| formula | case | method | remark | O K-edge XAS peak cross-section (1st of 3 peaks) [Mb] | oxygen K-edge photoabsorption cross section at peak 2 of 3 [Mb] | peak absorption cross section σ_peak at the oxygen K edge (3rd peak out of 3) [Mb] |
|---|---|---|---|---|---|---|
| amorphous InGaZnO4 of low density (4.75 g/cm³) | O atom (neighbours Ga at 1.81 Å (which has 4 O), Ga at 1.86 Å (4 O), In at 2.08 Å (5 O)), defect-free, quenched sample 4, 1 eV broadening, energy scale calibrated to ZnO's measured peak | r2SCAN with a full core hole | not checked against measurements; a learned potential made the glass | 1.15 | 0.89 | 0.38 |